First-principles data

compound & system & functional & remark & O-H stretching mode frequency (harmonic) [cm⁻¹] & O-H bond length [angstrom] & Bader charge of H [e] \\
\hline
hydrogen interstitial (H_i) in low-density amorphous InGaZnO$_4$, density 5.53 g/cc & +1 charge state, hydroxyl O coordinated to Zn (2.09 Å), Ga (2.11 Å) and In (2.15 Å), H 1.74 Å from its second-nearest O & r2SCAN & a learned potential made the glass; this method's wavenumbers just missed their lab check & 3206 & 0.993 & 0.63 \\
interstitial H in amorphous In-Ga-Zn oxide (In:Ga:Zn = 2:1:2) & charge -1, as a hydroxyl whose O is bonded to Zn at 2.13 Å, Zn at 2.21 Å, In at 2.21 Å, with the next O 2.69 Å from H & r2SCAN & a learned potential made the glass; this method's wavenumbers just missed their lab check & 3764 & 0.965 & 0.56 \\
interstitial H in non-crystalline In-Zn oxide of metal ratio In:Zn = 1:3 & q = +1, O–H group with O–Zn = 1.98, 2.05, 2.21 Å and H···O = 2.31 Å to the next O & r2SCAN & a learned potential made the glass; this method's wavenumbers just missed their lab check & 3690 & 0.969 & 0.57 \\
hydrogen interstitial (H_i) in a-In-Ga-Zn-O with In:Ga:Zn = 1:3:2 & +1 charge state, Ga–OH–In hydroxyl, d(Ga–O) = 1.88 Å, d(In–O) = 2.59 Å, d(H···O) = 2.25 Å to the next O & r2SCAN & a learned potential made the glass; this method's wavenumbers just missed their lab check & 3694 & 0.968 & 0.57 \\
hydrogen interstitial (H_i) in a-In-Ga-Zn-O with In:Ga:Zn = 3:2:1 & q = +1, O–H group with O–In = 2.09, 2.19 Å and H···O = 1.79 Å to the next O & r2SCAN & a learned potential made the glass; this method's wavenumbers just missed their lab check & 3341 & 0.985 & 0.61 \\
hydrogen interstitial (H_i) in a-In-Ga-Zn-O with In:Ga:Zn = 3:1:1 & q = -1, O–H group with O–In = 2.17, 2.23 Å and H···O = 1.82 Å to the next O & r2SCAN & a learned potential made the glass; this method's wavenumbers just missed their lab check & 3293 & 0.986 & 0.60 \\